First-principles data

Within r²SCAN+rVV10, La4CN (No. 10) is found to have a states at the Fermi level of 0.63 per eV per atom.
Ba5Yb8Zn4O21 (I4/m) was studied in r²SCAN shifted to the HSE06 gap, where its refractive index at long wavelengths equals 1.92, its electronic permittivity equals 3.69, its refractive index at 589 nm equals 1.95, its birefringence at long wavelengths equals 0.009, its birefringence at 589 nm equals 0.013 and its Abbe number equals 41.
Within r2SCAN, PdCr2S4 (palladium chromium sulfide) (No. 227) is found to have a colour CIELAB (L*) of 64, a colour CIELAB (a*) of -4, a colour CIELAB (b*) of -4 and a colour CIELAB (C*) of 6.
FeAl2S4 (I-4) was studied in r2SCAN, where its mean electron effective mass equals 7.30 electron masses.